Simulation summary

Calculations on the reaction O-H* + HfCl4 → O-HfCl3* + HCl at a full inhibitor layer of bis(dimethylamino)dimethylsilane (bound by SiMe2(NMe2)2 + H* → SiC4H12N* + C2H7N; 2.0 per nm²) on β-Si3N4(0001) surface with OH and NH densities of 6.0 and 6.0 nm⁻², respectively (cell footprint 1.50 nm²) with r2SCAN+rVV10 (remark: the slab has a lower form) yield a Bader charge of the reacting O atom at the transition state of -1.52 e, a Bader charge of the reacting H atom at the transition state of 0.43 e, a Bader charge of the reacting Hf atom at the transition state of 2.54 e and a Bader charge of the reacting Cl atom at the transition state of -0.41 e.